Simulation summary

H3O⁺-mediated Si–N hydrolysis in the SiN_x cluster model Si(NH2)F2-NHSiH3 in aqueous acid (3 additional explicit water molecules, 1 M etchant, associative mechanism) was studied in PBE0-D3(BJ)/SMD//B3LYP-D4 (remark: this method missed its lab check; the change with temperature is unreliable; probably overstates the barrier, as another protonated group would leave first; ωB97M-V's Si-N barriers are far below those from measured etch rates), where its log10 of the Eyring rate per bond in s⁻¹ (80 °C, 1 mol/L of etchant) equals 5.8 and its log10 of the Eyring rate per bond in s⁻¹ (160 °C, 1 mol/L of etchant) equals 5.6.